| Crystal | Case | Theory | Remark | Result |
|---|---|---|---|---|
| Pd at the Σ19 (331)[1-10] symmetric tilt grain boundary in fcc Cu | substituting on the most compressed Cu site, one solute atom per 1.11 nm² | r2SCAN | this method missed its lab check | segregation energy from a substitutional site in bulk Cu (negative if bound) 0.13 eV |
| Sn at the Cu(111)/Mo(110) coincidence interface | one impurity atom per 1.11 nm², near-coincidence match of 10:8 surface cells, in-plane rotation 5.3°, misfit accommodated by straining the molybdenum 0.3% and -1.7% | RPBE | not checked against measurements; an idealized interface, with no sites tried inside the Mo | segregation energy from a substitutional site in bulk Cu (negative if bound) (most stable site) -0.47 eV |